## Cs4HfSnCl12 (space group R-3m), +3% biaxial strain in the (10-10) plane
PET-OMat-S (machine-learned potential) results
volume: 35.9 Å³/atom

## AuAg9InBi (space group Pm)
r2SCAN meta-GGA results
density of states within about 0.4 eV of the Fermi level: 0.260 states/eV per atom

## Si2As3PO14 (space group P1)
DFT (PBE) results
remark: doubtful: it includes the strain energy of another functional's geometry
formation energy: -1.55 eV/atom

## α-GeTe (space group R3m), -1.5% biaxial strain in the (0001) plane
DFT (PBEsol) results
lattice constant a: 4.101 Å
lattice constant c: 10.63 Å
density: 6.443 g/cm³
mean distance to the nearest neighbour: 2.809 Å
shortest distance from Ge to its first shell of neighbours: 2.809 Å
longest distance from Ge to its first shell of neighbours: 3.121 Å
measured: unstrained GeTe (rhombohedral, R3m): a = 4.164, c = 10.69 Å (298 K, hexagonal axes), density 6.19 g/cm³